Simulation summary

α-Al2O3 (0001) (hydroxylated, bridging OH: 15.3 nm⁻²), C atom (bonded to 3 H and C; one of 8 alike) of intact adsorbed Ti(OiPr)4, coverage 0.73 per nm² by r2SCAN ΔSCF on r2SCAN+rVV10 geometries (remark: its lab check passed, but had no case like this) → C 1s BE (vs. E_vac of the adsorbate-free surface, one-point calibration to experiment) 289.41 eV
chd (1,3-cyclohexadiene) adsorbed on Ir(111), 1.03 nm² cell, chd: 1,3-cyclohexadiene by rev-vdW-DF2 (remark: not checked against measurements; at best metastable in rev-vdW-DF2; a forced packing, past saturation) → mean energy of adsorption per adsorbed species at 3.9 nm⁻² (more negative = stronger binding, zero = unbound) -1.29 eV
NbF5-adsorbed α-cristobalite SiO2 (101) surface, 4.9 single silanol groups/nm², coverage 0.61 per nm², intact by ωB97M-V//r2SCAN+rVV10 (remark: the same calculation in r2SCAN+rVV10 missed its lab check; counts from the monomer, though the vapour can be largely dimers) → binding energy to the surface (negative if bound) -1.22 eV
In2O3 with an amorphous structure, O atom (bonded to 3 In; 2.69 Å from the defect) at an O vacancy holding one H (charge +1; as H on metal; the missing O was bonded to 4 In; nearest metals In at 2.0 Å, In at 2.5 Å, In at 2.6 Å, In at 3.0 Å and In at 3.7 Å) by r2SCAN (remark: not checked against measurements; a learned potential made the glass; without the cell's charged background, about 0.2 eV higher per unit of positive charge; with the core hole its sign may differ) → initial-state O 1s core-level shift (CLS) from the mean O binding energy in the defect-free film 0.13 eV, initial-state ΔBE(O 1s) vs. the same atom without the defect 0.18 eV
bulk La2O3 in P-3m1, etch reaction 1/2 La2O3(s) + 3 HCl(g) + 2 PMe3(g) → LaCl3(PMe3)2(g) + 1.5 H2O(g) by rev-vdW-DF2//r2SCAN+rVV10 (remark: only r2SCAN+rVV10 has a lab check's verdict; the last uptake includes an O atom's return to its site) → overall reaction energy, normalised to the number of atoms removed -1.54 eV
gas-phase reaction SiMe3(OMe) + H2O → SiMe2(OH)(OMe) + CH4 by r2SCAN-D4//PBE0-D3(BJ) (remark: not checked against measurements; the barrier from the reactants' complex may be much higher) → one-step barrier height in enthalpy at 298 K with respect to the free reactants 166.1 kJ mol⁻¹
wurtzite ZnO with Ca on 33.3% of the cation sites, stress-free, one quasi-random Zn32Ca16O48 cell by PBEsol (remark: not checked against measurements) → cell length a 3.416 Å, c 5.235 Å
N2 on pristine cubic (bixbyite) Y2O3(111), coverage 0.52 per nm², intact by r2SCAN+rVV10 → net charge of the adsorbed species by Bader partitioning -0.03 e, vacuum level shift ΔE_vac due to adsorption -0.06 eV
the reaction CH2CHC* → CHCHC* + H* on Mo(110) by RPBE//rev-vdW-DF2 (remark: not checked against measurements) → energy of reaction with all species adsorbed separately -0.39 eV
gas-phase reaction SiMe2Cl2 + HF → SiMe2FCl + HCl by PBE0-D3(BJ) (remark: not checked against measurements; the barrier from the reactants' complex may be much higher) → one-step barrier height in enthalpy at 298 K with respect to the free reactants 105.2 kJ mol⁻¹, entropy of the transition state relative to the separated reactants at 298 K and 1 bar, single step -141 J/(mol K)
amorphous multicomponent oxide with In, Ga and Zn cations in a mole ratio of 5:1:3, Zn atom (bonded to 4 O; 2.77 Å from the defect) at interstitial H (charge -1; as H on metal; nearest metals In at 2.0 Å, In at 2.1 Å, In at 2.3 Å, Zn at 2.8 Å and Ga at 3.4 Å) by r2SCAN (remark: not checked against measurements; a learned potential made the glass; usually not the lowest form at this charge; without the cell's charged background, about 0.2 eV higher per unit of positive charge; with the core hole its sign may differ) → initial-state Zn 1s core-level shift (CLS) from the mean Zn binding energy in the defect-free film -0.10 eV, initial-state ΔBE(Zn 1s) vs. the same atom without the defect 0.17 eV
hydrogenated a-C containing 36 atom % H (C96H54 supercell), one H2O molecule, at one cell's bottleneck, in a ring of 24 C atoms, centred 1.65 Å from the nearest atom of the undisturbed glass, closest contact H to C 1.77 Å by transition-state theory on r2SCAN+rVV10 (remark: not checked against measurements; the glass is a bond-switching model; for the intact gas, which may also react with the glass; uncertain by an order of magnitude or more; a real film may be far more permeable) → log₁₀[P/(mol m⁻¹ s⁻¹ Pa⁻¹)] (that cell, dilute gas, 200 °C) -22.4, log₁₀[P/(mol m⁻¹ s⁻¹ Pa⁻¹)] (that cell, dilute gas, 400 °C) -20.3
gas-phase reaction GeF4(NH3) → GeF4 + NH3 by r2SCAN-D4//PBE0-D3(BJ) (remark: not checked against measurements) → bond dissociation energy at 298 K (as an enthalpy) 75.7 kJ mol⁻¹
diamond cubic Si in Fd-3m, interstitial Y, net spin 1 μB at charge +2 and 2 μB at charge +1 by HSE06 (remark: the spin is unsure; from an extrapolated curve; such barriers missed their lab check, and real ones can be far lower) → classical barrier for electron capture at charge state +2 (configuration-coordinate diagram) 1.12 eV, classical thermal barrier for hole capture from the 1D configuration-coordinate model, starting charge state +1 1.38 eV
3C-carborundum in F-43m, No. 216, Be-on-Si substitution, charge -1, 1 unpaired electron, no free-carrier scattering, 1e20 defects/cm³ by PBEsol (partly with r2SCAN force constants) + T-matrix and Boltzmann transport (remark: the same calculation in r2SCAN missed its lab check on dopants that give free carriers; the defect's scattering is probably a little low; leaves out scattering by the defect's spin or reorientation; may not be converged in the phonon mesh; from a small supercell, whose images affect the defect strongly; sensitive to a small gap between the defect's levels) → lattice thermal conductivity (LTC) at T = 200 K 424 W/m-K, lattice thermal conductivity (LTC) at T = 400 K 209 W/m-K, lattice thermal conductivity (LTC) at T = 600 K 143 W/m-K
nitrogen incorporated in place of oxygen in an amorphous In-Zn-O network (In-to-Zn ratio of 1 to 3), at an O site originally bonded to Zn at 1.95 Å, Zn at 1.99 Å, Zn at 2.04 Å, In at 2.08 Å by HSE06 (remark: a learned potential made the glass; not checked against measurements, and a related check on crystals missed; a single hole may be bound too weakly; one site in one model; may include the glass's own relaxation) → effective Hubbard correlation energy U of the defect -0.42 eV